Simulation summary

Task: estimate the r2SCAN result for NaY₂SbO₆ in R3.
Answer: energy separation between the two highest valence bands 0.02 eV

Q: What does r2SCAN+rVV10 shifted to the HSE06 gap give for Sr₂GeSe₃ in C2/c?
A: The photon energy hν at the 1 per micron onset of direct absorption is 2.94 eV, the calculated E_onset − Eg is 0.13 eV, the photon energy hν at the 10 per micron onset of direct absorption is 3.07 eV, the 589 nm absorption coefficient due to k-conserving transitions is 0.00 per μm and the theoretical maximum power conversion efficiency of a 0.5 μm thick solar cell from direct absorption is 5.1 %.

Task: estimate the HSE06 result for BaBiF₇ in Pa3̄.
Answer: calculated direct band gap 4.27 eV, calculated Eg^SOC 4.31 eV and calculated Eg^dir (with SOC) 4.31 eV

Q: What does HSE06 give for Cs2Zn3SnAs4 in C222?
A: The calculated direct band gap is 0.44 eV, the calculated Eg^SOC is 0.33 eV and the calculated Eg^dir (with SOC) is 0.33 eV.

Task: estimate the r2SCAN+rVV10 result for C₁₄H₂₄Ag₂F₄O₄S₄ in P1̄.
Answer: main component Vzz of the EFG tensor at Ag 16.6 ×10²¹ V/m² and EFG asymmetry parameter η at the Ag site 0.51

Q: What does r2SCAN give for TaMnCoAl in F-43m?
A: The formation enthalpy is -0.3 eV per atom.

Q: What does r2SCAN+rVV10 give for C₂₁H₁₅N₃O in P1̄?
A: The shortest C–H bond length is 1.08 Å, the shortest C–N bond length is 1.30 Å, the shortest C–O bond length is 1.36 Å and the shortest C–C bond length is 1.37 Å.

Q: What does r2SCAN give for TlSH in Cmcm?
A: The ΔE_hull is 16 meV per atom, the cohesive energy of the solid is 2.75 eV per atom, the density ρ is 5.90 g cm⁻³ and the formation energy per atom including spin-orbit coupling is -0.243 eV per atom.